Computed values

the aqueous cleavage of the Ge-O bond of GeH(GeH3)2-OH (a cluster model of germanium) by acid hydrolysis with H3O⁺ (3 extra explicit H2O, [etchant] = 1 M, associative pathway) was studied in ωB97M-V/SMD//B3LYP-D4 (remark: this method missed its lab check; rough, as its top isn't a saddle), where its ΔE‡_elec(gas) contribution to ΔG‡ (25 °C) equals -36.1 kJ mol⁻¹, its ΔΔG‡_solv (continuum model, 25 °C) equals -0.9 kJ mol⁻¹, its ZPE contribution to ΔG‡ at 25 °C equals 8.8 kJ mol⁻¹, its thermal enthalpy part of the Gibbs energy barrier at 25 °C equals -0.3 kJ mol⁻¹ and its entropic contribution (−TΔS‡) to the Gibbs free energy of activation at 25 °C equals 53.8 kJ mol⁻¹. the wet chemical oxidation of the Ge-Si bond in SiGe (cluster model Ge(SiH₃)(OH)F-SiH₃) by aqueous H₂O₂ (3 additional explicit water molecules, 1 M etchant, stepwise oxidation) was studied in PBE0-D3(BJ)/SMD//B3LYP-D4 (remark: this method missed its lab check; no saddle was found, so a constrained structure stands in for it), where its Gibbs free energy of the first transition state (Si-O bond formation and 2 H transfers) relative to the separated reactants at 25 °C equals 67.8 kJ mol⁻¹. interstitial O near the interface of SiO2 on Si0.75Ge0.25(001) strained to Si (1.7 Å into the Si0.75Ge0.25 from interface 1, bonded to 3 Si at charge +2, bonded to 2 Si at charge 0) was studied in HSE06 (remark: one site in one model; its rebonding leaves an atom further out short of a bond; this method missed its lab check), where its defect effective U parameter centered on charge state +1 equals -1.50 eV. An O atom (of a hydroxyl; neighbours In at 2.14 Å (which has 5 O), In at 2.17 Å (6 O); H at 0.966 Å; 0.97 Å from the defect) at interstitial H (charge +1; as a hydroxyl; nearest metals In at 2.8 Å, Zn at 2.8 Å, In at 2.9 Å, Ga at 3.4 Å and In at 3.7 Å) in amorphous indium gallium zinc oxide with an atomic ratio of In:Ga:Zn = 10:1:1 (broadening width 1 eV, energies corrected to reproduce the experimental peak in ZnO) was studied in LAK with a full core hole on r2SCAN geometries (remark: such values missed their lab check; a learned potential made the glass; includes a lasting rearrangement of the glass), where its O K-edge onset energy (σ = 0.25 Mb) equals 533.03 eV, its O K-edge XAS intensity-weighted average energy (IWAE, 528–548 eV) equals 538.99 eV, its energy position of peak 1 of 4 in the O K-edge X-ray absorption near-edge structure equals 534.7 eV, its O K-edge XAS peak position (peak 2 of 4) equals 536.6 eV, its O K-edge absorption peak energy (3rd of 4 peaks) equals 539.1 eV and its X-ray absorption peak energy Ep (O K edge, 4th of 4 peaks) equals 544.2 eV. Within RPBE//r2SCAN+rVV10, the removal of one surface atom as AuF3(g) on clean Au(111) surface after uptake of 6.9 F atoms/nm² (0.87 nm^2 surface supercell) (remark: not checked against measurements; a rebuilt layer, which a real surface needn't reach; an upper bound) is found to have a lowest removal energy found among the sites, with any ligands supplied by the surface of 1.67 eV. one additional He atom incorporated in an amorphous MoN matrix (averaged over supercells, no ZPE correction) was studied in RPBE on rescaled r2SCAN geometries (remark: not checked against measurements; an unconverged hop may be higher; the chain of hops may not join up in DFT; a lower path may have been missed; for H in metallic glasses such barriers are mostly above the measured ones; a learned potential made the glass), where its permeation activation energy per atom relative to He gas equals 3.97 eV and its activation energy for diffusion equals 2.82 eV. A C atom (bonded to 3 H and N; one of 2 alike) of intact adsorbed SiMe3(NMe2) on pristine tantalum (110) substrate (0.81 nm⁻² coverage) was studied in PBEsol ΔSCF on r2SCAN+rVV10 geometries (remark: not checked against measurements), where its core-level C 1s binding-energy shift (relative to C bonded to 3 H and N in gaseous SiMe3(NMe2), after adding the adsorbate-free surface's work function) equals -0.50 eV. Within harmonic transition-state theory on optB88-vdW//rev-vdW-DF2, the reaction Ti(CH3)2Cp2* → Ti(CH3)Cp2* + CH3* on Si-terminated C54-TiSi2(111) precovered with 13.2 H per nm² (1.82 nm² cell) (remark: the same calculation in rev-vdW-DF2 missed its lab check on clean surfaces' barriers; the layer has a lower arrangement that the search missed; the surface itself rearranges; counts from the reactant's rearranged layer; the top may be too high, as its layer is in a higher form than the reactant's; the search may have missed a lower arrangement of the layer; may include a further rebuilding of the surface; any barrier to entering the layer is left out; only an estimate, as no saddle converged; may be too fast, as any rise to the separated fragments isn't counted) is found to have a log10(reaction probability per collision from the gas) at 300 °C, site blocking by the layer ignored of -7.0. An O vacancy with one H 2.3 Å away (charge 0; as H on metal; the missing O was bonded to 1 In and 3 Zn; the metals nearest to the vacant site are Zn at 1.7 Å, Zn at 1.8 Å, Zn at 1.8 Å, In at 2.3 Å and Ga at 3.6 Å) in amorphous indium gallium zinc oxide with an atomic ratio of In:Ga:Zn = 1:1:4 was studied in HSE06 (remark: not checked against measurements; a learned potential made the glass; it may ionize in a larger cell), where its relative energy E_rel (zero at the mean of the two neighboring charge states, positive for a never-stable form) equals 0.59 eV. Within LAK on r2SCAN geometries, rutile GeO₂ (P42/mnm) with Si/(Si+Ge) = 4.17% (1.5×10²¹ cm⁻³) (periodic neutral impurities, r2SCAN lattice of the undoped host, spin-orbit coupling neglected) (remark: not checked against measurements) is found to have a M_rms·V_cell for dopant scattering of electrons (q = 0.73 Å⁻¹, states 1.54 eV from Ec) of 40 eV Å³. A defect pair of Ga incorporated on the Al sublattice and Si incorporated on the Al sublattice in sapphire (Al₂O₃) (charge 0, spin 1/2, about C3 symmetry, nucleus: Si with 6 O at 1.81 to 1.82 Å, part of the defect, 2.9 Å from the atom with the most spin) was studied in HSE06 (remark: this charge is never the stable one; the isotropic part lacks core polarization), where its ²⁹Si isotropic hyperfine coupling constant equals 3.35 MHz and its ²⁹Si anisotropic HFCC A_aniso (A∥ = A_iso + 2A_aniso) equals -0.47 MHz. Vacancy-assisted Bi migration in Zr [P6₃/mmc] (on the Zr sublattice, in a pair with one Zr vacancy) was studied in optB86b-vdW on r2SCAN geometries (remark: the same calculation in r2SCAN missed its lab check on differences between solutes), where its activation energy for diffusion including vacancy formation, thermal equilibrium vacancies equals 2.62 eV and its diffusion activation energy at constant vacancy concentration equals 0.46 eV. A defect pair of La incorporated on the Zr sublattice and the H interstitial in ZrHfO₄ [Pc] (polar orthorhombic phase, Hf and Zr in alternate (001) planes, charge +1, spin 1/2, about C1 symmetry, nucleus: Zr with 7 O at 2.02 to 2.27 Å, 2.12 Å from the atom with the most spin) was studied in HSE06 (remark: a lower, rearranged state exists; the isotropic part lacks core polarization), where its b(⁹¹Zr) (axial hf coupling, A∥ = a + 2b) equals -0.80 MHz. Within PBEsol on HSE06 geometries, a defect pair of a substitutional In impurity and a single vacancy in diamond-cubic Ge [Fd-3m] (at the measured lattice, charge -2, spin 1/2, about C2h symmetry, nucleus: Ge with 4 Ge at 2.44 to 2.45 Å, 4.13 Å from the atom with the most spin, mean of 4 alike, the lower in isotropic coupling's size of 2 such) (remark: probably depends on the cell's size; sensitive to the k-mesh) is found to have a site spin magnetisation (Voronoi-cell integration) of 0.018 electrons. Within r2SCAN+rVV10, the reaction Ti* + WCl6(g) → [1 W in Ti's place, with 2 Cl adsorbed]* + TiCl4(g) at a top Ti atom (originally bonded to 5 O) on clean (101) surface of anatase TiO₂ (1.55 nm^2 surface supercell) (remark: not checked against measurements) is found to have a ΔE_conv of -1.53 eV. Within HSE06 on r2SCAN geometries, an O atom (bonded to 1 Ga and 2 Zn; 2.61 Å from the defect) at interstitial H (charge +1; as a hydroxyl; nearest metals Ga at 2.4 Å, Ga at 2.5 Å, Ga at 2.6 Å, Zn at 2.9 Å and Zn at 3.1 Å) in amorphous gallium-zinc oxide (1:1 Ga:Zn) (remark: such values missed their lab check; a learned potential made the glass; includes a lasting rearrangement of the glass; the sign means little, as η is near 1) is found to have a nuclear quadrupole coupling constant C_Q of ¹⁷O of -4.73 MHz. Within transition-state theory on RPBE//r2SCAN+rVV10, the reaction N-H* + ZnMe2 → N-ZnMe* + CH4 (first ligand exchange) on NH₂/NH-terminated β-Si₃N₄(0001) (6.0 and 6.0 nm⁻², respectively) (slab area 1.50 nm² per cell) (remark: r2SCAN+rVV10 missed its lab check on barriers) is found to have a base-10 logarithm of the forward reaction rate (s⁻¹ per vacant site) for the gaseous reactant at 1 Torr and 100 °C of -20.4, a base-10 logarithm of the forward reaction rate (s⁻¹ per vacant site) for the gaseous reactant at 1 Torr and 200 °C of -15.9, a base-10 logarithm of the forward reaction rate (s⁻¹ per vacant site) for the gaseous reactant at 1 Torr and 300 °C of -12.9 and a base-10 logarithm of the forward reaction rate (s⁻¹ per vacant site) for the gaseous reactant at 1 Torr and 400 °C of -10.8. CdTe (F-43m) at a substitutional As doping level of 4.5×10²⁰ cm⁻³ (Te-site dopant fraction x = 3.12%) (ordered doping with neutral centers, lattice parameters constrained to undoped r2SCAN+rVV10 values, excluding spin-orbit coupling) was studied in HSE06 on r2SCAN geometries (remark: not checked against measurements), where its εv − εF equals 0.121 eV and its conduction band minimum relative to the Fermi level equals 1.588 eV. the reaction Ru(chd)(CO)3* → Ru(chd)(CO)2* + CO* on Al-terminated RuAl(100) precovered with 6.2 CH3 per nm² (1.61 nm² cell, chd: 1,3-cyclohexadiene) was studied in harmonic transition-state theory on RPBE//rev-vdW-DF2 (remark: may be too fast, as any rise to the separated fragments isn't counted; the reactant is unbound in this method, so this means little), where its log10 of the forward rate constant in s⁻¹ at 200 °C equals -30.2, its log10 of the forward rate constant in s⁻¹ at 300 °C equals -23.2 and its log10 of the forward rate constant in s⁻¹ at 400 °C equals -18.2. Within HSE06 ΔSCF on r2SCAN+rVV10 geometries, a surface Hf atom (bonded to 6 O and H; 1.0 Å below the adsorbate-free surface's top heavy atom) beside reacted Si2H6 (split into H5Si2 (on Hf and O) and H (on Hf)) on clean (001) face of HfO₂ in the monoclinic phase (0.95 nm⁻² coverage) (remark: its lab check passed, but had no case like this; the surface is metastable, as it has a lower form; other products may be lower; less sure for a transition metal in a compound) is found to have a binding energy offset of the hafnium 4f7/2 photoemission peak from the substrate's own peak of -0.24 eV. a single Cr adatom at an A step (with a square microfacet) of Ni(111) was studied in RPBE (remark: the same calculation in r2SCAN+rVV10 missed its lab check on barriers), where its migration barrier on the upper terrace, by hopping equals 0.036 eV, its ledge diffusion barrier, hopping at the foot of the step equals 0.237 eV, its Ea for step descent by hopping (initial state at the upper step edge) equals 0.509 eV, its additional step-edge barrier for hopping down, taken as descent saddle energy minus terrace saddle energy equals 0.490 eV, its descent saddle-point energy for the exchange mechanism, relative to the upper-edge adsorption site equals 0.536 eV and its saddle-point energy for step descent by exchange relative to the terrace-diffusion saddle point equals 0.517 eV. Au on Be's site in wurtzite BeO [P63mc] was studied in HSE06 (remark: spin-orbit coupling matters here, and is left out; less sure for a partly filled d or f shell; the host's gap may be too narrow), where its (-1/-3) level relative to the valence band maximum equals 7.93 eV and its (-1/-3) level's depth below the conduction band minimum equals 1.63 eV. the transition state in the aqueous cleavage of the In-O bond of In(OH)2(H2O)-OIn(OH)2(H2O) (a cluster model of In2O3) by water (helped by NH3) (3 further explicit waters, etchant at 1 mol/L, hydrolysis; at this point: In-O breaks) was studied in B3LYP-D4/C-PCM, where its absolute value of the imaginary frequency equals 111 cm-1. the surface reaction Si₃H₈_ad → SiH₃SiH₂SiH₂_ad + H_ad on Si-terminated NiSi₂(111) in the presence of 15.6 coadsorbed Ni per nm² (cell cross-section 1.15 nm^2) was studied in RPBE//rev-vdW-DF2 (remark: an adsorbate has partly split; it may split as it lands), where its Ea from the adsorbed reactant equals 0.24 eV.